Task: estimate the PET-OMat-S (machine-learned potential) result for Pb1 Se1 Sn1 Te1 (space group P21/m, monoclinic) ([100]–[010] shear strain: +2.4%) (remark: without LO-TO splitting).
Answer: highest zone-center phonon 120 cm⁻¹

Task: estimate the PBEsol result for Ba3 O2 S4 Sr3 (space group Cm, monoclinic).
Answer: static dielectric constant 27.1